Simulation summary

DFT-r2SCAN run on YCuSnSe3 in R3m, carriers: holes, per-atom: 0.05 finished: r2SCAN superconducting transition temperature at a doping of 0.05 holes per atom = 0.0 K, r2SCAN superconducting transition temperature from anisotropic theory with 0.05 holes per atom = 0.0 K, λ (r2SCAN, 0.05 holes/atom) = 0.18, Allen–Dynes log-average phonon frequency (0.05 holes/atom, r2SCAN) = 10.8 meV
DFT-r2SCAN run on PbAs2Te4 in C2/m, carriers: holes, per-atom: 0.05 finished: r2SCAN superconducting transition temperature at a doping of 0.05 holes per atom = 2.9 K, r2SCAN superconducting transition temperature from anisotropic theory with 0.05 holes per atom = 3.2 K, λ (r2SCAN, 0.05 holes/atom) = 0.71, Allen–Dynes log-average phonon frequency (0.05 holes/atom, r2SCAN) = 7.3 meV
DFT-r2SCAN run on K3CuSn2Si2 in Pmmn, carriers: holes, per-atom: 0.05 finished: r2SCAN superconducting transition temperature at a doping of 0.05 holes per atom = 0.0 K, r2SCAN superconducting transition temperature from anisotropic theory with 0.05 holes per atom = 0.0 K, λ (r2SCAN, 0.05 holes/atom) = 0.29, Allen–Dynes log-average phonon frequency (0.05 holes/atom, r2SCAN) = 11.9 meV
DFT-r2SCAN run on InSb in Pbam, carriers: holes, per-atom: 0.05 finished: r2SCAN superconducting transition temperature at a doping of 0.05 holes per atom = 0.0 K, r2SCAN superconducting transition temperature from anisotropic theory with 0.05 holes per atom = 0.0 K, λ (r2SCAN, 0.05 holes/atom) = 0.22, Allen–Dynes log-average phonon frequency (0.05 holes/atom, r2SCAN) = 7.7 meV [experiment: InSb (like A5): superconducting temperature 4.8 K (quenched from 170 kbar into liquid nitrogen)]